Computed values

| Compound | System | Theory | Remark | Result |
|---|---|---|---|---|
| MoHOF3 on the (110) surface of molybdenum | - | rev-vdW-DF2 | some starts fell apart, so it may be short-lived | q_Bader(ads) -1.87 e; adsorption-induced work function change at a coverage of one adsorbate per 1.12 nm² 0.42 eV; maximum harmonic vibrational wavenumber of the adsorbate 1274 cm^-1 |
| H2O2 on fluorinated rutile TiO2(110) (5.2 terminal F and 5.2 bridging F per nm²) | molecular adsorption, coverage 0.87 nm⁻² | r2SCAN+rVV10 | the surface is metastable, as it has a lower form | total Bader charge summed over the adsorbate atoms, net of nuclear charge 0.14 e; change in vacuum level on adsorption -0.17 eV |